Computed values

Formula; Case; Functional; Shortest H-Ni distance [Å]; Expansion normal to the boundary, relative to the clean one [Å]
hydrogen incorporated interstitially at a Σ = 5 symmetric tilt boundary ((310) boundary plane, [001] rotation axis) in NiAl with the CsCl structure; 1.29 solute atoms per nm²; r2SCAN; 1.65; 0.03